With PBEsol, we obtain for NbOsAs (F-43m) (remark: without LO-TO splitting) a highest-frequency Γ mode without LO–TO splitting of 218 1/cm.
With HSE06, we obtain for Zn2RuLa3 (P4/mmm, no. 123) (-1.6% biaxial strain in the (001) plane) a lowest ω_opt(Γ) (< 0 if imaginary) of 51.89 1/cm.